DFT results

| compound | case | theory | remark | result |
|---|---|---|---|---|
| otherwise H-covered Si(001)-(2×1) with SB steps (nonrebonded) | reaction GeCl4(g) → GeCl3* + Cl* (dissociative adsorption) at two neighbouring atoms of a step's edge (bare Si and bare Si), in-plane supercell area 4.73 nm² | RPBE//r²SCAN+rVV10 | not checked against measurements | binding energy before reaction (negative if bound) 0.25 eV; energy of the product relative to the separated reactants -1.66 eV |
| fivefold site of ScF3(100) | ligand transfer F* + AlCl(CH3)2 → CH3* + AlFCl(CH3), which hands CH3 to a top Sc atom (originally bonded to 5 F; already with 1 CH3 in place of as many F), 1.62 nm² slab cell | rev-vdW-DF2//r²SCAN+rVV10 | not checked against measurements | initial-state adsorption energy E_ads (negative values indicate binding) -1.95 eV |
| amorphous InGaZnO4 with 6.9 × 10¹⁴ OH groups/cm² | reaction O-H* + ZrCl4 → O-ZrCl3* + HCl (first ligand exchange), A_cell = 1.16 nm² | rev-vdW-DF2//r²SCAN+rVV10 | not checked against measurements; includes a rearrangement of the surface; one patch of a glass that a learned potential made; other bonds change too | initial-state adsorption energy ΔE_ads (negative if energetically favourable) -2.60 eV |
| hydroxylated α-Al2O3(0001), with 15.3 bridging OH per nm² | reaction O-H* + SiI4 → O-SiI3* + HI (first ligand exchange), 1.37 nm² cell | RPBE//r²SCAN+rVV10 | not checked against measurements | initial-state adsorption energy ΔE_ads (negative if energetically favourable) 0.26 eV; energy of the separated products relative to the separated reactants 0.65 eV; energy of the separated products relative to the separated reactants for the best site identified 0.85 eV; reaction energy from isolated reactants to adsorbed products (before desorption) 0.75 eV; energy required to desorb the gaseous product -0.09 eV |
| α-cristobalite SiO2(101) with 4.9 single silanols per nm² | reaction O-Si(SiCl3)Cl2* + Me2NNH2 → O-Si(SiCl3)Cl(NHNMe2)* + HCl (co-reactant's ligand exchange; following O-H* + Si2Cl6 → O-Si(SiCl3)Cl2* + HCl; the grafted Si is bonded to one O of the surface; SiCl3 = trichlorosilyl), 1.63 nm² cell | HSE06-D3(BJ)//r²SCAN+rVV10 | not checked against measurements | initial-state adsorption energy ΔE_ads (negative if energetically favourable) -0.93 eV; energy of the separated products relative to the separated reactants -0.01 eV; energy of the separated products relative to the separated reactants for the best site identified -0.13 eV; reaction energy from isolated reactants to adsorbed products (before desorption) -0.45 eV; energy required to desorb the gaseous product 0.44 eV |
| uncovered (110) surface of TiO2 in the rutile structure | ligand transfer O* + COF2 → O-COF* + F*, which hands F to a top Ti atom (originally bonded to 5 O), 1.15 nm² slab cell | ωB97M-V//r²SCAN+rVV10 | not checked against measurements; sensitive to the slab's thickness | initial-state adsorption energy E_ads (negative values indicate binding) -1.28 eV; E(product) − E(separated reactants) -2.52 eV |
| fluorine-terminated bixbyite-type Y2O3(111) with a F surface density of 3.1 nm⁻² | ligand transfer F* + Al(CH3)3 → CH3* + AlF(CH3)2, which hands CH3 to a top Y atom (originally bonded to 3 O and 3 F), 1.94 nm² slab cell | ωB97M-V//r²SCAN+rVV10 | not checked against measurements; the reagent may bind far more strongly at the surface's O | initial-state adsorption energy E_ads (negative values indicate binding) -1.76 eV |
| fluorinated β-Ga2O3(010) with 11.6×10¹⁴ F/cm² | ligand transfer F* + SiCl2(CH3)2 → Cl* + SiFCl(CH3)2, which hands Cl to a top Ga atom (originally bonded to 3 F and 2 O), 1.37 nm² slab cell | r²SCAN+rVV10 | not checked against measurements; the surface is metastable, as it has a lower form | initial-state adsorption energy E_ads (negative values indicate binding) -0.97 eV; reaction energy from the separated reactants to the adsorbed products, before desorption -1.21 eV |